At the PBE level, ordered Sc0.5In0.125Al0.25Ga0.125N (P2/m) (remark: doubtful: it includes the strain energy of another functional's geometry) shows a ΔE_mix vs. P2/m Sc4InAl3N8 and P2/m Sc4InGa3N8 of 0.010 meV per atom.